Simulation summary

amorphous InGaZnO4, Zn atom (bonded to 5 O at 1.91 to 2.34 Å), undefected host, quenched structure no. 6; HSE06 on r2SCAN geometries (remark: such values missed their lab check; a learned potential made the glass); ⁶⁷Zn NQCC (C_Q) 29.2 MHz